Computed values

The reaction GeH4(g) + H* → GeH3* + H2(g) (exchange with a surface group; the molecule's Ge atom gives one of its own H atoms to the leaving group, and takes the surface's) at a surface Si atom on H-covered Si0.5Ge0.5(001)-2×1, strained to the lattice of Si (−2.0%) (2.36 nm² cell) was studied in HSE06-D3(BJ)//r2SCAN+rVV10 (remark: not checked against measurements; one random arrangement of the alloy), where its adsorption energy before reaction (negative if bound) equals -0.32 eV, its ΔE_rxn from the separated reactants to the separated products equals -0.42 eV, its reaction energy from separated reactants to adsorbed products, before desorption equals -0.48 eV and its desorption energy of the volatile product equals 0.06 eV. The reaction O-Sn(NMe2)3* + OH → O-Sn(NMe2)2(NMeCH2)* + H2O (hydrogen abstraction by a radical; following O-H* + Sn(NMe2)4 → O-Sn(NMe2)3* + HNMe2; the grafted Sn is bonded to one O of the surface) on silanol-terminated SiO2(101) in the α-cristobalite structure, α_OH = 4.9 OH/nm² (single silanols only) (surface supercell of 1.63 nm²) was studied in r2SCAN+rVV10 (remark: not checked against measurements; the surface has already gained unpaired spins), where its adsorption energy before reaction (negative if bound) equals -2.25 eV. The etch step (*Si)2(*SiH)Si(CH3) + HCl(g) → (*Si)2SiCl(CH3) + *SiH2 (HCl breaking the Si-Si dimer bond) on (2×1) Si(100) with one hydrogen atom chemisorbed on each atom of the surface dimers (in-plane cell area of 1.18 nm²) was studied in HSE06-D3(BJ)//r2SCAN+rVV10 (remark: not checked against measurements), where its reactant adsorption energy (negative if bound) equals -0.18 eV and its product energy relative to the separated reactants equals -0.68 eV.